With DFT (PBEsol), we obtain for TaPO5 (space group P4/nmm) a cell parameter a of 6.473 Å, a length of lattice vector c of 3.975 Å, a mass per unit volume of 5.821 g cm⁻³, a nearest-neighbor distance averaged over all atoms of 1.620 Å and an average distance d_avg from Ta to the 6 nearest atoms of 1.984 Å.
Calculations on a substitutional indium impurity at the germanium site (In_Ge) in ordered Ge0.25Si0.75 (space group P-4m2) (1 out of 8) with DFT (PBEsol) yield a cell parameter a of 3.901 Å, a length of lattice vector c of 5.528 Å, a ⟨d⟩ from the doped site to its 4 NNs of 2.523 Å and a relative change in mean atomic volume of 1.314 %.
With DFT (PBEsol), we obtain for a substitutional indium impurity at the germanium site (In_Ge) in MgGeO3 (space group C2/m) (In doping level: 25%) a cell parameter a of 12.65 Å, a lattice constant b of 3.114 Å, a length of lattice vector c of 5.922 Å, a ⟨d⟩ from the doped site to its 4 NNs of 2.023 Å and a relative change in mean atomic volume of 4.744 %.
With r2SCAN meta-GGA, we obtain for ordered PtGe0.5Si0.5 (space group Pmn2_1) a cell parameter a of 3.634 Å, a lattice constant b of 5.741 Å, a length of lattice vector c of 6.040 Å, a mass per unit volume of 12.94 g cm⁻³, a nearest-neighbor distance averaged over all atoms of 2.456 Å and a shortest interatomic distance of 2.418 Å.
Calculations on ordered Ge0.5Si0.5O2 (space group C222_1) with DFT (PBEsol) yield a cell parameter a of 7.065 Å, a lattice constant b of 7.071 Å and a length of lattice vector c of 7.007 Å.
Calculations on C substituting for B in hexagonal ReB2 (space group P63/mmc) (1 in 16) with DFT (PBEsol) yield a cell parameter a of 2.889 Å, a length of lattice vector c of 7.450 Å, a ⟨d⟩ from the doped site to its 3 NNs of 1.783 Å and a relative change in mean atomic volume of -0.620 %.
Calculations on a substitutional hafnium impurity at the niobium site (Hf_Nb) in TiNbCo4 (space group F-43m) (1 out of 4) with DFT (PBEsol) yield a cell parameter a of 6.628 Å, a ⟨d⟩ from the doped site to its 16 NNs of 2.806 Å and a relative change in mean atomic volume of 0.793 %.
With DFT (PBEsol), we obtain for Si substituting for Al (next to 6 Al and 6 Cu) in η2-AlCu (space group C2/m) (1 in 15) a cell parameter a of 11.86 Å, a lattice constant b of 4.042 Å, a length of lattice vector c of 6.859 Å, a ⟨d⟩ from the doped site to its 12 NNs of 2.656 Å and a relative change in mean atomic volume of -0.523 %.
With r2SCAN meta-GGA, we obtain for a substitutional oxygen impurity at the nitrogen site (O_N) (site 4 of 6) in Al3InB2N6 (space group P1) (O doping level: 16.7%) a cell parameter a of 4.783 Å, a lattice constant b of 5.238 Å, a length of lattice vector c of 5.196 Å, a ⟨d⟩ from the doped site to its 2 NNs of 1.637 Å and a relative change in mean atomic volume of 1.621 %.
Calculations on Pt2Pd4GeSi2 (space group Amm2) with DFT (PBE) yield a cell parameter a of 3.625 Å, a lattice constant b of 11.02 Å, a length of lattice vector c of 6.771 Å, a mass per unit volume of 11.60 g cm⁻³, a nearest-neighbor distance averaged over all atoms of 2.470 Å and a shortest interatomic distance of 2.379 Å.
Calculations on Sb2SSeI2 (space group P2_1/m) with PBE+D3(BJ) yield a cell parameter a of 8.529 Å, a lattice constant b of 4.083 Å and a length of lattice vector c of 10.26 Å.
Calculations on In substituting for Si in HfSiC2 (space group R3m) (1 in 7) with DFT (PBEsol) yield a cell parameter a of 3.335 Å, a length of lattice vector c of 16.70 Å, a ⟨d⟩ from the doped site to its 4 NNs of 2.287 Å and a relative change in mean atomic volume of 2.697 %.
Calculations on Sb substituting for Se in PdSe2 (space group Pa-3) (6.25% Sb) with rev-vdW-DF2 yield a cell parameter a of 6.247 Å, a ⟨d⟩ from the doped site to its 4 NNs of 2.651 Å and a relative change in mean atomic volume of 0.998 %.
With DFT (PBE), we obtain for a substitutional gold impurity at the platinum site (Au_Pt) (next to 4 Mn, 6 Ni and 2 Pt) in MnFePtNi5 (space group Pmm2) (1 out of 4) a cell parameter a of 3.654 Å, a lattice constant b of 7.246 Å, a length of lattice vector c of 7.276 Å, a ⟨d⟩ from the doped site to its 12 NNs of 2.672 Å and a relative change in mean atomic volume of 0.626 %.
Calculations on NaCl-type AgCl with DFT (PBEsol) yield a cell parameter a of 5.445 Å. Measurements on AgCl (Fm-3m) find a = 5.549 Å (chlorargyrite, rock salt, 299 K, X-ray diffraction).
With r2SCAN meta-GGA, we obtain for a substitutional oxygen impurity at the nitrogen site (O_N) in TaMoN (space group P4/nmm) (1 out of 8) a cell parameter a of 3.085 Å, a length of lattice vector c of 7.836 Å, a ⟨d⟩ from the doped site to its 6 NNs of 2.273 Å and a relative change in mean atomic volume of 0.304 %.